Computed values

ωB97M-V//ωB97X-D3(BJ) gives gaseous RuOF4 (name: tetrafluorooxoruthenium) a Ru 4d character of the vertically ionized orbital of 58 %, a F 2p character of the vertically ionized orbital of 40 % and an RMS radius of the orbital vacated by vertical ionization of 1.3 Å.
ωB97M-V//ωB97X-D3(BJ) predicts that gaseous RuBr3 (name: ruthenium tribromide) has a Ru 4d character of the vertically ionized orbital of 83 %, a Ru 5s character of the vertically ionized orbital of 9 %, a Br 4p character of the vertically ionized orbital of 8 % and an RMS radius of the orbital vacated by vertical ionization of 1.2 Å.
ωB97M-V//ωB97X-D3(BJ) gives gaseous RuCpEt(CO)2 (name: dicarbonyl(cyclopentadienyl)(ethyl)ruthenium) a Ru 4d character of the vertically ionized orbital of 43 %, a C 2p character of the vertically ionized orbital of 41 %, an O 2p character of the vertically ionized orbital of 10 % and an RMS radius of the orbital vacated by vertical ionization of 2.0 Å.
ωB97M-V//ωB97X-D3(BJ) predicts that gaseous Ru(PhEt) (name: (ethylbenzene)ruthenium) has a Ru 4d character of the vertically ionized orbital of 69 %, a C 2p character of the vertically ionized orbital of 26 % and an RMS radius of the orbital vacated by vertical ionization of 1.6 Å.